DFT results

| Compound | Case | Functional | Remark | Smallest bonded C–H distance [Å] | Longest C–H bond [Å] | d(C–N) [Å] | Vertical offset Δz from the highest non-H atom of the pre-adsorption surface [Å] |
|---|---|---|---|---|---|---|---|
| am-SiO2 with a surface OH concentration of 4.1 per nm² | C atom (in C2H7NSi; bonded to 3 H and N; one of 2 alike) of the adsorbed product of the step O-H* + O-SiH(NMe2)2* → (O)2SiH(NMe2)* + HNMe2 (earlier: SiH(NMe2)3 binds at O-H and loses NMe2 as HNMe2), at a coverage of 0.69/nm² | r2SCAN+rVV10 | one small patch, and a learned potential made the glass; the surface is metastable, as it has a lower form; the product may have lower forms | 1.09 | 1.10 | 1.45 | 2.6 |